Computed values

monoclinic Ge1 O9 V3 (Cc, #9) by Boltzmann equation in the hybrid HSE06 → relative coherence contribution to the lattice thermal conductivity at room temperature (BTE, HSE06) 39.36 %, mean relative phonon linewidth at room temperature (HSE06) 4.3 %
Sc3Ga5O12 (Ia-3d) by DFT (r2SCAN) → bulk modulus K 182 GPa